DFT results

compound  symmetry  case  functional  remark  result
ZrN  Fm-3m  free-standing 0.65 nm thick (110) film, 4 atomic layers, 300 K, current along [001]  DFT-r2SCAN  not checked against measurements; magnetic here, unlike the bulk, perhaps spuriously; functionals differ widely on its moments  ballistic conductance normalised to width 6.30 G₀/nm; conductance per unit cross-section in the ballistic limit 0.754 ×10¹⁵ S/m²; ballistic conductance per unit area relative to bulk 0.718; CRTA conductivity divided by the bulk value at identical τ 0.445; relative contribution of the majority spin channel to the total ballistic conductance 49 %
Au  Fm-3m  isolated 1.17 nm thick (110) slab, 8 atomic layers, 300 K, current along [1-10]  PBEsol on rescaled r²SCAN geometries  not checked against measurements  Sharvin conductance per width G<sub>Sh</sub>/W at a Fermi-level offset of -0.2 eV 14.2 G₀/nm; Sharvin conductance per width G<sub>Sh</sub>/W at a Fermi-level offset of -0.1 eV 14.2 G₀/nm; Sharvin conductance per width G<sub>Sh</sub>/W at a Fermi-level offset of +0.1 eV 14.1 G₀/nm; Sharvin conductance per width G<sub>Sh</sub>/W at a Fermi-level offset of +0.2 eV 14.7 G₀/nm
Ru  P6<sub>3</sub>/mmc  isolated 1.17 nm thick (10-10) slab, 10 atomic layers, both faces Ru-terminated and cut 0.78 Å above the next layer, with 8.7 N atoms/nm² adsorbed in an ordered layer on the top face, 300 K, current along [1-210]  RPBE on rescaled r²SCAN geometries  not checked against measurements; functionals differ widely on its moments  Sharvin conductance per width G<sub>Sh</sub>/W at a Fermi-level offset of -0.2 eV 15.8 G₀/nm; Sharvin conductance per width G<sub>Sh</sub>/W at a Fermi-level offset of -0.1 eV 16.9 G₀/nm; Sharvin conductance per width G<sub>Sh</sub>/W at a Fermi-level offset of +0.1 eV 17.7 G₀/nm; Sharvin conductance per width G<sub>Sh</sub>/W at a Fermi-level offset of +0.2 eV 19.1 G₀/nm
Ir  Fm-3m  isolated 0.39 nm thick (100) slab, 2 atomic layers, 300 K, current along [001]  RPBE on rescaled r²SCAN geometries  not checked against measurements; the relaxation wasn't fully converged; functionals differ widely on its moments  ballistic conductance normalised to width 11.3 G₀/nm; conductance per unit cross-section in the ballistic limit 2.24 ×10¹⁵ S/m²; ballistic conductance per unit area relative to bulk 1.12; CRTA conductivity divided by the bulk value at identical τ 0.725; relative contribution of the majority spin channel to the total ballistic conductance 45 %
NiSi<sub>2</sub>  Fm-3m  isolated 0.62 nm thick (111) slab, 6 atomic layers, both faces Si-terminated and cut 0.78 Å above the next Ni layer, 300 K, current along [10-1]  RPBE on rescaled r²SCAN geometries  not checked against measurements; a slightly lower magnetic state may exist  ballistic conductance normalised to width 5.55 G₀/nm; conductance per unit cross-section in the ballistic limit 0.680 ×10¹⁵ S/m²; ballistic conductance per unit area relative to bulk 1.14; CRTA conductivity divided by the bulk value at identical τ 0.938
Cu  Fm-3m  isolated 0.62 nm thick (111) slab, 3 atomic layers, 300 K, current along [1-21]  RPBE on rescaled r²SCAN geometries  not checked against measurements  Sharvin conductance per width G<sub>Sh</sub>/W at a Fermi-level offset of -0.2 eV 8.77 G₀/nm; Sharvin conductance per width G<sub>Sh</sub>/W at a Fermi-level offset of -0.1 eV 8.90 G₀/nm; Sharvin conductance per width G<sub>Sh</sub>/W at a Fermi-level offset of +0.1 eV 9.45 G₀/nm; Sharvin conductance per width G<sub>Sh</sub>/W at a Fermi-level offset of +0.2 eV 9.40 G₀/nm
Nb  Im-3m  isolated 2.99 nm thick (100) slab, 18 atomic layers, 300 K, current along [011]  PBEsol + non-self-consistent spin-orbit coupling on rescaled r²SCAN geometries  not checked against measurements  ballistic conductance normalised to width 51.2 G₀/nm; conductance per unit cross-section in the ballistic limit 1.34 ×10¹⁵ S/m²; ballistic conductance per unit area relative to bulk 0.701; CRTA conductivity divided by the bulk value at identical τ 0.588
RuSi  Pm-3m  free-standing 0.21 nm thick (110) film, 1 atomic layer, 300 K, current along [1-10]  PBEsol on rescaled r²SCAN geometries  not checked against measurements  Sharvin conductance per width G<sub>Sh</sub>/W at a Fermi-level offset of -0.2 eV 4.01 G₀/nm; Sharvin conductance per width G<sub>Sh</sub>/W at a Fermi-level offset of -0.1 eV 3.81 G₀/nm; Sharvin conductance per width G<sub>Sh</sub>/W at a Fermi-level offset of +0.1 eV 3.82 G₀/nm; Sharvin conductance per width G<sub>Sh</sub>/W at a Fermi-level offset of +0.2 eV 3.69 G₀/nm
CoSi2  Fm-3m  free-standing 1.24 nm thick (100) film, 9 atomic layers, both faces Si-terminated, with 7.1 H atoms/nm² adsorbed in an ordered layer on the top face, 300 K, current along [001]  PBEsol on rescaled r²SCAN geometries  not checked against measurements  ballistic conductance normalised to width 12.2 G₀/nm; conductance per unit cross-section in the ballistic limit 0.766 ×10¹⁵ S/m²; ballistic conductance per unit area relative to bulk 0.950; CRTA conductivity divided by the bulk value at identical τ 0.740; ballistic conductance normalized to the clean-film value in the same crystallographic direction 0.824
NiSi  Pnma  isolated 0.77 nm thick (100) slab, 12 atomic layers, both faces Si-terminated and cut 0.87 Å above the next Ni layer, with 5.4 N atoms/nm² adsorbed in an ordered layer on the top face, 300 K, current along [010]  PBEsol on rescaled r²SCAN geometries  not checked against measurements; partly reconstructed from the ideal cut  ballistic conductance normalised to width 6.09 G₀/nm; conductance per unit cross-section in the ballistic limit 0.616 ×10¹⁵ S/m²; ballistic conductance per unit area relative to bulk 1.07; CRTA conductivity divided by the bulk value at identical τ 0.738; ballistic conductance normalized to the clean-film value in the same crystallographic direction 0.932
MoSi2  I4/mmm  free-standing 1.81 nm thick (110) film, 8 atomic layers, with 5.6 O atoms/nm² adsorbed in an ordered layer on the top face, 300 K, current along [1-1-1]  RPBE on rescaled r²SCAN geometries  not checked against measurements  Sharvin conductance per width G<sub>Sh</sub>/W at a Fermi-level offset of -0.2 eV 5.22 G₀/nm; Sharvin conductance per width G<sub>Sh</sub>/W at a Fermi-level offset of -0.1 eV 4.56 G₀/nm; Sharvin conductance per width G<sub>Sh</sub>/W at a Fermi-level offset of +0.1 eV 6.55 G₀/nm; Sharvin conductance per width G<sub>Sh</sub>/W at a Fermi-level offset of +0.2 eV 6.73 G₀/nm
Ag  Fm-3m  free-standing 1.16 nm thick (110) film, 8 atomic layers, 300 K, current along [001]  PBEsol on rescaled r²SCAN geometries  not checked against measurements  ballistic conductance normalised to width 11.3 G₀/nm; conductance per unit cross-section in the ballistic limit 0.764 ×10¹⁵ S/m²; ballistic conductance per unit area relative to bulk 0.878; CRTA conductivity divided by the bulk value at identical τ 0.736
MoP  P-6m2  isolated 0.8 nm thick (0001) slab, 5 atomic layers, both faces Mo-terminated, with 5.5 N atoms/nm² adsorbed in an ordered layer on the top face, 300 K, current along [1-100]  DFT-r2SCAN  not checked against measurements  Sharvin conductance per width G<sub>Sh</sub>/W at a Fermi-level offset of -0.2 eV 6.20 G₀/nm; Sharvin conductance per width G<sub>Sh</sub>/W at a Fermi-level offset of -0.1 eV 5.51 G₀/nm; Sharvin conductance per width G<sub>Sh</sub>/W at a Fermi-level offset of +0.1 eV 3.88 G₀/nm; Sharvin conductance per width G<sub>Sh</sub>/W at a Fermi-level offset of +0.2 eV 5.09 G₀/nm
IrAl  Pm-3m  isolated 0.42 nm thick (110) slab, 2 atomic layers, 300 K, current along [001]  DFT-r2SCAN  not checked against measurements  ballistic conductance normalised to width 5.62 G₀/nm; conductance per unit cross-section in the ballistic limit 1.03 ×10¹⁵ S/m²; ballistic conductance per unit area relative to bulk 3.19; CRTA conductivity divided by the bulk value at identical τ 2.20
CoAl  Pm-3m  isolated 1 nm thick (110) slab, 5 atomic layers, 300 K, current along [1-10]  DFT-PBEsol  not checked against measurements  Sharvin conductance per width G<sub>Sh</sub>/W at a Fermi-level offset of -0.2 eV 8.03 G₀/nm; Sharvin conductance per width G<sub>Sh</sub>/W at a Fermi-level offset of -0.1 eV 7.78 G₀/nm; Sharvin conductance per width G<sub>Sh</sub>/W at a Fermi-level offset of +0.1 eV 5.81 G₀/nm; Sharvin conductance per width G<sub>Sh</sub>/W at a Fermi-level offset of +0.2 eV 7.65 G₀/nm
TiSi<sub>2</sub>  Fddd  isolated 0.64 nm thick (001) slab, with a the shortest axis and c the longest, 3 atomic layers, with 5.1 N atoms/nm² adsorbed in an ordered layer on the top face, 300 K, current along [100]  DFT-r2SCAN  not checked against measurements  Sharvin conductance per width G<sub>Sh</sub>/W at a Fermi-level offset of -0.2 eV 4.04 G₀/nm; Sharvin conductance per width G<sub>Sh</sub>/W at a Fermi-level offset of -0.1 eV 3.62 G₀/nm; Sharvin conductance per width G<sub>Sh</sub>/W at a Fermi-level offset of +0.1 eV 3.69 G₀/nm; Sharvin conductance per width G<sub>Sh</sub>/W at a Fermi-level offset of +0.2 eV 4.64 G₀/nm
NiAl  Pm-3m  isolated 0.43 nm thick (100) slab, 3 atomic layers, both faces Al-terminated, 300 K, current along [010]  DFT-r2SCAN  not checked against measurements  ballistic conductance normalised to width 8.43 G₀/nm; conductance per unit cross-section in the ballistic limit 1.52 ×10¹⁵ S/m²; ballistic conductance per unit area relative to bulk 1.54; CRTA conductivity divided by the bulk value at identical τ 1.54
WSi<sub>2</sub>  I4/mmm  isolated 0.59 nm thick (101) slab, 6 atomic layers, both faces Si-terminated and cut 0.99 Å above the next W layer, 300 K, current along [1-1-1]  RPBE on rescaled r²SCAN geometries  not checked against measurements  ballistic conductance normalised to width 5.69 G₀/nm; conductance per unit cross-section in the ballistic limit 0.735 ×10¹⁵ S/m²; ballistic conductance per unit area relative to bulk 4.61; CRTA conductivity divided by the bulk value at identical τ 2.19
Al<sub>3</sub>Sc  Pm-3m  isolated 0.61 nm thick (100) slab, 3 atomic layers, both faces Al-terminated, with 6 F atoms/nm² adsorbed in an ordered layer on the top face, 300 K, current along [011]  DFT-r2SCAN  not checked against measurements  Sharvin conductance per width G<sub>Sh</sub>/W at a Fermi-level offset of -0.2 eV 3.88 G₀/nm; Sharvin conductance per width G<sub>Sh</sub>/W at a Fermi-level offset of -0.1 eV 4.29 G₀/nm; Sharvin conductance per width G<sub>Sh</sub>/W at a Fermi-level offset of +0.1 eV 5.53 G₀/nm; Sharvin conductance per width G<sub>Sh</sub>/W at a Fermi-level offset of +0.2 eV 5.68 G₀/nm
CuAl<sub>2</sub>  I4/mcm  isolated 2.26 nm thick (110) slab, 21 atomic layers, both faces Al-terminated and cut 1.35 Å above the next Al layer, 300 K, current along [1-1-1]  RPBE on rescaled r²SCAN geometries  not checked against measurements  Sharvin conductance per width G<sub>Sh</sub>/W at a Fermi-level offset of -0.2 eV 22.6 G₀/nm; Sharvin conductance per width G<sub>Sh</sub>/W at a Fermi-level offset of -0.1 eV 22.9 G₀/nm; Sharvin conductance per width G<sub>Sh</sub>/W at a Fermi-level offset of +0.1 eV 22.5 G₀/nm; Sharvin conductance per width G<sub>Sh</sub>/W at a Fermi-level offset of +0.2 eV 21.3 G₀/nm
PtAl  P213  free-standing 2.19 nm thick (100) film, 18 atomic layers, both faces Al/Pt-terminated and cut 0.92 Å above the next Al/Pt layer, 300 K, current along the more conductive in-plane <100> axis  PBEsol + non-self-consistent spin-orbit coupling on rescaled r²SCAN geometries  not checked against measurements  Sharvin conductance per width G<sub>Sh</sub>/W at a Fermi-level offset of -0.2 eV 6.86 G₀/nm; Sharvin conductance per width G<sub>Sh</sub>/W at a Fermi-level offset of -0.1 eV 5.76 G₀/nm; Sharvin conductance per width G<sub>Sh</sub>/W at a Fermi-level offset of +0.1 eV 5.29 G₀/nm; Sharvin conductance per width G<sub>Sh</sub>/W at a Fermi-level offset of +0.2 eV 6.21 G₀/nm
TaN  P-6m2  isolated 0.72 nm thick (0001) slab, 5 atomic layers, both faces Ta-terminated, with 6.7 Cl atoms/nm² adsorbed in an ordered layer on the top face, 300 K, current along [11-20]  RPBE on rescaled r²SCAN geometries  not checked against measurements; a slightly lower magnetic state may exist; the adsorbed atoms are so close that they probably repel and overlap  Sharvin conductance per width G<sub>Sh</sub>/W at a Fermi-level offset of -0.2 eV 6.72 G₀/nm; Sharvin conductance per width G<sub>Sh</sub>/W at a Fermi-level offset of -0.1 eV 5.78 G₀/nm; Sharvin conductance per width G<sub>Sh</sub>/W at a Fermi-level offset of +0.1 eV 3.46 G₀/nm; Sharvin conductance per width G<sub>Sh</sub>/W at a Fermi-level offset of +0.2 eV 2.62 G₀/nm
WC  P-6m2  isolated 1.75 nm thick (11-20) slab, 12 atomic layers, 300 K, current along [1-100]  PBEsol on rescaled r²SCAN geometries  not checked against measurements; functionals differ widely on its moments  ballistic conductance normalised to width 6.48 G₀/nm; conductance per unit cross-section in the ballistic limit 0.288 ×10¹⁵ S/m²; ballistic conductance per unit area relative to bulk 0.951; CRTA conductivity divided by the bulk value at identical τ 0.667
Os  P6<sub>3</sub>/mmc  isolated 0.86 nm thick (0001) slab, 4 atomic layers, 300 K, current along [1-100]  RPBE on rescaled r²SCAN geometries  not checked against measurements  Sharvin conductance per width G<sub>Sh</sub>/W at a Fermi-level offset of -0.2 eV 17.5 G₀/nm; Sharvin conductance per width G<sub>Sh</sub>/W at a Fermi-level offset of -0.1 eV 16.2 G₀/nm; Sharvin conductance per width G<sub>Sh</sub>/W at a Fermi-level offset of +0.1 eV 16.4 G₀/nm; Sharvin conductance per width G<sub>Sh</sub>/W at a Fermi-level offset of +0.2 eV 17.9 G₀/nm
Mo<sub>2</sub>N  I4<sub>1</sub>/amd  isolated 0.79 nm thick (001) slab, 12 atomic layers, 300 K, current along the more conductive in-plane <100> axis  DFT-r2SCAN  not checked against measurements  ballistic conductance normalised to width 6.97 G₀/nm; conductance per unit cross-section in the ballistic limit 0.682 ×10¹⁵ S/m²; ballistic conductance per unit area relative to bulk 0.739; CRTA conductivity divided by the bulk value at identical τ 0.945
RuAl  Pm-3m  isolated 0.63 nm thick (110) slab, 3 atomic layers, with 7.9 N atoms/nm² adsorbed in an ordered layer on the top face, 300 K, current along [001]  PBEsol on rescaled r²SCAN geometries  not checked against measurements  Sharvin conductance per width G<sub>Sh</sub>/W at a Fermi-level offset of -0.2 eV 8.53 G₀/nm; Sharvin conductance per width G<sub>Sh</sub>/W at a Fermi-level offset of -0.1 eV 8.74 G₀/nm; Sharvin conductance per width G<sub>Sh</sub>/W at a Fermi-level offset of +0.1 eV 5.23 G₀/nm; Sharvin conductance per width G<sub>Sh</sub>/W at a Fermi-level offset of +0.2 eV 5.71 G₀/nm
PtSi  Pnma  isolated 0.84 nm thick (100) slab, 12 atomic layers, both faces Si-terminated and cut 0.96 Å above the next Pt layer, 300 K, current along [001]  RPBE on rescaled r²SCAN geometries  not checked against measurements  Sharvin conductance per width G<sub>Sh</sub>/W at a Fermi-level offset of -0.2 eV 3.95 G₀/nm; Sharvin conductance per width G<sub>Sh</sub>/W at a Fermi-level offset of -0.1 eV 3.84 G₀/nm; Sharvin conductance per width G<sub>Sh</sub>/W at a Fermi-level offset of +0.1 eV 4.09 G₀/nm; Sharvin conductance per width G<sub>Sh</sub>/W at a Fermi-level offset of +0.2 eV 4.20 G₀/nm
Ta  Im-3m  isolated 0.7 nm thick (110) slab, 3 atomic layers, with 6.5 O atoms/nm² adsorbed in an ordered layer on the top face, 300 K, current along [1-1-1]  DFT-r2SCAN  not checked against measurements  ballistic conductance normalised to width 8.20 G₀/nm; conductance per unit cross-section in the ballistic limit 0.906 ×10¹⁵ S/m²; ballistic conductance per unit area relative to bulk 0.531; CRTA conductivity divided by the bulk value at identical τ 0.314; ballistic conductance normalized to the clean-film value in the same crystallographic direction 0.633
W  Im-3m  isolated 1.12 nm thick (110) slab, 5 atomic layers, 300 K, current along [001]  RPBE on rescaled r²SCAN geometries  not checked against measurements  ballistic conductance normalised to width 17.5 G₀/nm; conductance per unit cross-section in the ballistic limit 1.20 ×10¹⁵ S/m²; ballistic conductance per unit area relative to bulk 1.33; CRTA conductivity divided by the bulk value at identical τ 1.07
Mo<sub>3</sub>Si  Pm-3n  isolated 0.67 nm thick (100) slab, 5 atomic layers, both faces Mo/Si-terminated, 300 K, current along the more conductive in-plane <100> axis  PBEsol + non-self-consistent spin-orbit coupling on rescaled r²SCAN geometries  not checked against measurements  Sharvin conductance per width G<sub>Sh</sub>/W at a Fermi-level offset of -0.2 eV 6.71 G₀/nm; Sharvin conductance per width G<sub>Sh</sub>/W at a Fermi-level offset of -0.1 eV 9.13 G₀/nm; Sharvin conductance per width G<sub>Sh</sub>/W at a Fermi-level offset of +0.1 eV 7.92 G₀/nm; Sharvin conductance per width G<sub>Sh</sub>/W at a Fermi-level offset of +0.2 eV 7.96 G₀/nm
TiSi  Pnma  isolated 0.73 nm thick (010) slab, 4 atomic layers, 300 K, current along [001]  DFT-r2SCAN  not checked against measurements  ballistic conductance normalised to width 2.58 G₀/nm; conductance per unit cross-section in the ballistic limit 0.275 ×10¹⁵ S/m²; ballistic conductance per unit area relative to bulk 1.19; CRTA conductivity divided by the bulk value at identical τ 0.710
Pt  Fm-3m  free-standing 1.8 nm thick (110) film, 13 atomic layers, 300 K, current along [001]  RPBE on rescaled PBEsol geometries  not checked against measurements  ballistic conductance normalised to width 37.6 G₀/nm; conductance per unit cross-section in the ballistic limit 1.59 ×10¹⁵ S/m²; ballistic conductance per unit area relative to bulk 0.771; CRTA conductivity divided by the bulk value at identical τ 0.589